DFT results

InGaZnO4 (amorphous, low density, 5.24 g/cm³), In atom (bonded to 5 O; to 6 O without the defect; 3.81 Å from the defect) at interstitial H (charge -1; as H on metal; nearest metals Ga at 1.6 Å, Zn at 2.4 Å, Zn at 2.4 Å, Zn at 2.8 Å and In at 3.0 Å) by HSE06 on r²SCAN geometries (remark: such values missed their lab check, which had only other elements; a learned potential made the glass; usually not the lowest form at this charge) -> quadrupole coupling C_Q of ¹¹⁵In 167 MHz